First-principles data

hybrid DFT (HSE06) predicts that a Li atom occupying a Ga lattice site adjacent to a Si atom occupying a Ga lattice site in β-Ga₂O₃ (charge +1, spin 1, on the Ga site with 4 O at a mean 1.84 Å and the Ga site with 4 O at a mean 1.84 Å, about C1 symmetry, nucleus: Ga with 4 O at 1.82 to 1.90 Å, 3.52 Å from the atom with the most spin) (remark: the isotropic part lacks core polarization) has an isotropic ⁶⁹Ga hyperfine coupling a of -40.0 MHz and an axial ⁶⁹Ga hyperfine coupling b (A∥ = a + 2b) of 0.69 MHz.
PBEsol on HSE06 geometries gives a C atom occupying an As lattice site adjacent to a Ga antisite on the As site in zinc-blende GaAs (charge 0, spin 1/2, about Cs symmetry, nucleus: Ga with 3 Ga at 2.38 to 2.52 Å, part of the defect and with the most spin) (remark: probably depends on the cell's size; the isotropic part lacks core polarization) an isotropic ⁶⁹Ga hyperfine coupling a of -30.1 MHz and an axial ⁶⁹Ga hyperfine coupling b (A∥ = a + 2b) of 60.9 MHz.